{"formula": "rhombohedral Zn3MgSeTe3", "sg": "R3m", "xc": "GGA-PBEsol", "compression modulus [GPa]": 49}
{"formula": "HfZr2Al", "sg": "P4/mmm", "xc": "GGA-PBEsol", "compression modulus [GPa]": 110}
{"formula": "monoclinic TaNb2", "sg": "C2/m", "xc": "GGA-PBEsol", "remark": "doubtful: it relaxed to a cell whose proportions differ from the given one's by over 8%", "compression modulus [GPa]": 191}
{"formula": "YNi4Ge", "sg": "Cmmm", "xc": "GGA-PBEsol", "compression modulus [GPa]": 165}
{"formula": "CsTlI2", "sg": "R3m", "xc": "GGA-PBEsol", "compression modulus [GPa]": 13}
{"formula": "rhombohedral AuK2F", "sg": "R-3m", "xc": "HSE06", "compression modulus [GPa]": 18}
{"formula": "CaSc2O4", "sg": "Fd-3m", "xc": "rigid-ion Morse (force field)", "compression modulus [GPa]": 150}
{"formula": "Sr3HgF8", "sg": "Pm-3m", "xc": "r²SCAN", "compression modulus [GPa]": 82}